First-principles data

* AlAuHf (F-43m, #216), (001) biaxial strain, ε = -0.5%: PBEsol on HSE06 bands+SOC electron mobility at 300 K (mean over directions) 370.1 cm²/(V s), electron mobility at 300 K (in the strained plane, on average) 362.6 cm²/(V s), electron mobility at 300 K (normal to the strained plane) 385.2 cm²/(V s)
* wurtzite-stannite Ag<sub>2</sub>S<sub>4</sub>SiZn, under biaxial strain of +2% in the (001) plane, other dimensions fixed: PET-OMat-S (machine-learned potential) energy relative to the unstrained cell 6.728 meV/atom, mean in-plane stress, positive in tension 2.410 GPa
* ScZr2 (I4/mmm): vdW-DF2 lowest optical phonon at the zone centre (negative if imaginary) 78.70 cm⁻¹
* AuC<sub>2</sub>Na (P4/mmm, #123): HSE06 (remark: doubtful: two programs disagree under PBEsol) mean distance from the Au site to its 2 nearest neighbours 1.989 Å